With r²SCAN+rVV10, we obtain for a neutral Se vacancy (site 3 of 3) in W2Mo2Se3Te5 (P3m1) (36-atom cell) a mean outward shift of the defect site's first shell of neighbours of -0.131 Å and a largest shift of a host atom of 0.145 Å. With PBEsol, we obtain for the neutral bismuth vacancy (VBi) (next to 2 Bi, 1 Sb and 3 Sn) in Sn3SbBi3 (P-1) (28 atoms/cell) a mean outward shift of the defect site's first shell of neighbours of -0.426 Å and a largest shift of a host atom of 1.679 Å. With r2SCAN, we obtain for neutral tin on the germanium site (SnGe) (site 5 of 6) in ordered Sn0.3125Ge0.375Si0.3125 (P1) (32 atoms/cell) a mean outward shift of the defect site's first shell of neighbours of 0.110 Å and a largest shift of a host atom of 0.154 Å. With r2SCAN, we obtain for the neutral phosphorus vacancy (VP) (site 4 of 5) in InGaAl3P5 (Cm) (30 atoms/cell) a mean outward shift of the defect site's first shell of neighbours of -0.156 Å and a largest shift of a host atom of 0.424 Å. Calculations on neutral platinum on the antimony site (PtSb) in PtSiSb (Pbca) (24 atoms/cell) with r2SCAN yield a mean outward shift of the defect site's first shell of neighbours of -0.003 Å and a largest shift of a host atom of 0.233 Å. Calculations on the neutral phosphorus vacancy (VP) in SrBe2P2 (I4/mmm) (25 atoms/cell) with r2SCAN yield a mean outward shift of the defect site's first shell of neighbours of 0.008 Å and a largest shift of a host atom of 0.073 Å. With r2SCAN, we obtain for neutral indium on the tellurium site (InTe) (3-fold site) in Zr4InTe8 (R-3m) (26 atoms/cell) a mean outward shift of the defect site's first shell of neighbours of 0.133 Å and a largest shift of a host atom of 0.152 Å. Calculations on the neutral iron vacancy (VFe) in Fe2CoGa (P4/mmm) (32 atoms/cell) with r2SCAN yield a mean outward shift of the defect site's first shell of neighbours of -0.022 Å and a largest shift of a host atom of 0.079 Å. With r2SCAN, we obtain for the neutral zinc vacancy (VZn) (site 1 of 2) in Zn3GeSb4 (I-42m) (32 atoms/cell) a mean outward shift of the defect site's first shell of neighbours of -0.436 Å and a largest shift of a host atom of 0.462 Å. With r2SCAN, we obtain for the neutral arsenic vacancy (VAs) in CaLaPd2As2 (P-3m1) (24 atoms/cell) a mean outward shift of the defect site's first shell of neighbours of -0.847 Å and a largest shift of a host atom of 0.847 Å. Calculations on the neutral arsenic vacancy (VAs) (site 1 of 3) in Al6PAs5 (P-4m2) (48 atoms/cell) with r2SCAN yield a mean outward shift of the defect site's first shell of neighbours of -0.196 Å and a largest shift of a host atom of 0.229 Å. With r2SCAN, we obtain for the neutral selenium vacancy (VSe) (next to 1 Pb and 5 Sn) in PbSn4Se5 (C2/m) (30 atoms/cell) a mean outward shift of the defect site's first shell of neighbours of -0.176 Å and a largest shift of a host atom of 0.510 Å. With r2SCAN, we obtain for the neutral oxygen vacancy (VO) in CsC2O2 (C2/m) (40 atoms/cell) a mean outward shift of the defect site's first shell of neighbours of -0.084 Å and a largest shift of a host atom of 0.128 Å. Calculations on the neutral sulfur vacancy (VS) in CdHg2S2Se (C2) (24 atoms/cell) with r²SCAN+D3(BJ) yield a mean outward shift of the defect site's first shell of neighbours of -0.113 Å and a largest shift of a host atom of 0.844 Å. Calculations on neutral zinc on the tellurium site (ZnTe) in CdZn3Se3Te (R3m) (32 atoms/cell) with r2SCAN yield a mean outward shift of the defect site's first shell of neighbours of -0.125 Å and a largest shift of a host atom of 0.274 Å. With r2SCAN, we obtain for the neutral hydrogen vacancy (VH) in LiPdH (P4/mmm) (48 atoms/cell) a mean outward shift of the defect site's first shell of neighbours of -0.017 Å and a largest shift of a host atom of 0.170 Å.